[DFT (PBE)] A15 V3Co: density = 7.01 g/cm³, energy above competing phases = -107 meV/atom, cohesive energy = 5.50 eV/atom, states at Fermi level = 0.61 per eV per atom